Calculated properties

[r2SCAN + T-matrix and Boltzmann transport] indium gallium zinc oxide (ZnInGaO4) (R3m), Li dopant on a Zn site, ordered model, charge -1, no free-carrier scattering, 1e20 defects/cm³, averaged over directions (remark: this method missed its lab check on dopants that give free carriers; the defect's scattering is probably a little low; the real, disordered material conducts heat much less well): phonon thermal conductivity at 300 K with defect-induced force-constant changes but no mass difference = 22.8 W/m-K